formula, system, theory, remark, covered area fraction (van der Waals spheres), diameter of the largest gap in the layer [Å], mean top-atom height of the adsorbed molecules above the surface [Å]
bare Pt(111), "inhibitor layer of pyridine (bound by pyridine → C5H4N* + ½ H2), 1.67 nm² cell, 0.6 molecules per nm²", r²SCAN+rVV10, -, 0.13, 10.7, 5.3
amorphous SiO2 with 4.1 OH per nm², "inhibitor layer of isopropanol (bound by iPrOH → C3H7O* + H*, opening a bond of the surface), 1.45 nm² cell, 0.7 molecules per nm²", r²SCAN+rVV10, one patch of a glass that a learned potential made; sensitive to the site; the slab has a lower form; this layer may not form, 0.16, 10.8, 2.8
"native oxide of Co metal (wurtzite CoO(0001) model, 5.7 bridging OH groups per nm²)", "inhibitor layer of aniline (bound by aniline + OH* → C6H6N* + H2O), supercell area 1.40 nm², surface density 0.7 molecules per nm²", r²SCAN+rVV10, -, 0.26, 7.6, 2.9
bare W(110) slab, "inhibitor layer of imidazole (bound by imidazole → C3H3N2* + ½ H2), supercell area 1.48 nm², surface density 0.7 molecules per nm²", r²SCAN+rVV10, -, 0.13, 10.0, 4.9
clean TiN(100) surface, "inhibitor layer of dichlorodimethylsilane (bound by SiMe2Cl2 → SiC2H6Cl* + Cl*), supercell area 1.78 nm², surface density 0.6 molecules per nm²", r²SCAN+rVV10, its electronic state is in doubt, 0.24, 10.8, 4.1
bare Ru(0001) slab, "inhibitor layer of 1,3-diisopropylimidazol-2-ylidene (bound by IiPr → C9H15N2* + ½ H2), supercell area 1.57 nm², surface density 0.6 molecules per nm²", r²SCAN+rVV10, -, 0.35, 7.2, 4.8
bare Cu(111) slab, "inhibitor layer of benzenethiol (bound by PhSH → C6H5S* + ½ H2), supercell area 1.48 nm², surface density 0.7 molecules per nm²", r²SCAN+rVV10, -, 0.27, 7.7, 3.2
"disordered RuO2/Ru(0001) with 3.8 OH nm⁻², a stand-in for ruthenium's native oxide", "inhibitor layer of acetylacetone (enol) (bound by Hacac + OH* → C5H7O2* + H2O), supercell area 1.57 nm², surface density 0.6 molecules per nm²", r²SCAN+rVV10, one patch of a glass that a learned potential made; sensitive to the site, 0.18, 9.5, 4.3
"OH/NH-covered β-Si3N4(0001), with 6.0 OH nm⁻² and 6.0 NH nm⁻²", "inhibitor layer of butanal (bound by butanal + H* → C4H9O*), supercell area 1.50 nm², surface density 0.7 molecules per nm²", r²SCAN+rVV10, the slab has a lower form; this layer may not form, 0.21, 8.7, 4.0
bare Co(0001) slab, "inhibitor layer of acetic acid (bound by AcOH → C2H3O2* + ½ H2), supercell area 1.47 nm², surface density 0.7 molecules per nm²", r²SCAN+rVV10, -, 0.11, 10.6, 4.6
bare Mo(110) slab, "inhibitor layer of butyl(dimethylamino)dimethylsilane (bound by SiMe2(nBu)(NMe2) → SiC8H20N* + ½ H2), supercell area 1.54 nm², surface density 0.7 molecules per nm²", r²SCAN+rVV10, -, 0.38, 7.3, 5.4
a-Al2O3 (7.2 OH/nm²), "inhibitor layer of (dimethylamino)dimethyl(octyl)silane (bound by SiMe2(nOct)(NMe2) + H* → SiC10H23* + C2H7N), supercell area 1.11 nm², surface density 0.9 molecules per nm²", r²SCAN+rVV10, one patch of a glass that a learned potential made; the slab has a lower form, 0.63, 4.0, 3.6